DFT results

Sc6SbAs2Se3 (space group C2/m) / r2SCAN+SOC / formation energy: -1.67 eV/atom
Sc4Au3 (space group R-3m) / DFT (PBEsol) / formation energy: -0.65 eV/atom
Rh2CdAu3Zn6 (space group I4mm) / DFT (PBEsol) / volume: 14.8 Å³/atom
anticotunnite lithium oxide, under uniaxial strain of +0.5% in the [010] direction / HISS / computed smallest direct gap: 8.556 eV
Cs2CdZnF6 (space group Fm-3m) / GAM / formation energy: -2.58 eV/atom
NiZrO3 (space group R-3) / DFT (PBEsol) / bulk modulus: 175 GPa
ZrCuAg (space group I4mm) / PET-OMAD-S (machine-learned potential) / volume: 16.6 Å³/atom
In2S2Te (space group I41md) / AM05 / mean electron effective mass: 0.24 m_e
iodine monobromide (IBr) (space group P21/c) / rVV10 / mean distance from the Br site to its first shell of neighbours: 2.800 Å
RbLiTeO4 (space group I-4) / DFT (PBEsol) / bulk modulus: 24 GPa
ordered YAs0.75Sb0.25 (space group Cmmm) / DFT (PBEsol) (remark: without LO-TO splitting) / highest zone-center phonon frequency: 206 cm-1
ZnHg3S4 (space group R3m) / BEEF-vdW (remark: without LO-TO splitting) / highest zone-center phonon frequency: 297 cm-1